[r²SCAN+D3(BJ)] SnWS3Se (space group P3m1), bromine atom occupying a selenium lattice site, on 1 of 4 sublattice sites: ΔE_sub = 1.05 eV
[DFT-PBE] cadmium zinc sulfide CdZn2S3 (space group I-4m2), (100) facet, 3.9 Å thick film: ionization potential = 5.96 eV
[r²SCAN+D4] Sb3GaSe4Te2 (space group Cm) (remark: doubtful: it includes the strain energy of another functional's geometry): formation energy per atom = -0.25 eV per atom
[DFT-r2SCAN] Pd3P2S8 (palladium thiophosphate) (space group P-3m1), 2D sheet, number of layers: 3: electron affinity χ = 4.76 eV
[PBEsol+D3] Mg2SnO4 (magnesium orthostannate) (space group Pbam), (100) facet, 13.0 Å thick film: electron affinity χ = 4.81 eV
[revPBE] ordered Mg0.2Zn0.8O (space group R3m): K_0 = 119 GPa
[DFT (LDA)] HfNbO4 (space group Pmmn), (010) surface, 5.4 Å film (remark: doubtful: it includes the strain energy of another functional's geometry): surface formation energy = 1.63 J m⁻²
[DFT-PBE] 1T-PtSe2 (space group P-3m1), sheet, 1 layer: ionization potential = 5.59 eV
[DFT-PBE] tungsten molybdenum silicide W2MoSi6 (space group C2/m) (remark: doubtful): electronic DOS in a window of about ±0.2 eV centered on the Fermi energy = 0.088 states/eV per atom
[PBE+D3(BJ)] ordered NiS0.5Te0.5 (space group R3m), 2D sheet, 1-layer slab: cleaving energy = 0.83 J m⁻²
[MACE-MPA-0 (machine-learned potential)] Y3Al2InN6 (space group P31m), neutral N vacancy (next to 1 In and 3 Y), 36-atom cell, from the pure elements: formation energy E_f = 2.11 eV
[MACE-MPA-0 (machine-learned potential)] HgCd2SeTe2 (space group I-4m2), (100) facet, 6.9 Å thick film: surface formation energy = 0.17 J m⁻²
[DFT-PBE] antifluorite dilithium telluride, (111) facet, 14.9 Å thick film (remark: doubtful: it includes the strain energy of another functional's geometry): surface formation energy = 0.22 J m⁻²
[PBE+D3(BJ)] ZrSnSe4 (space group P2/m): average volume per atom = 25.2 Å³/atom
[DFT-PBEsol] intermetallic W5Mo2 (space group C2/m), (110) facet, 12.9 Å thick film: surface formation energy = 3.70 J m⁻²
[DFT-PBE] Mg5Zn3 (space group Amm2): formation energy per atom = -0.04 eV per atom